| Compound | Space group | Case | Functional | V/N [A^3/atom] |
|---|---|---|---|---|
| ordered W0.25Mo0.75 | C2/m, monoclinic | Immm site ordering | EAM (force field) | 16 |
| ordered ZnS0.25Se0.75 | Cm, monoclinic | - | MACE-MPA-0 (machine-learned potential) | 23 |